{"compound": "TaNbO5", "space_group": "Pm", "method": "DFT-PBEsol", "volume per atom [A^3/atom]": 13.8}
{"compound": "AgCuAu2Sn2", "space_group": "Immm", "system": "uniaxial strain ε = +1.5% along [001]", "method": "PBE+D3(BJ)", "volume per atom [A^3/atom]": 19.3}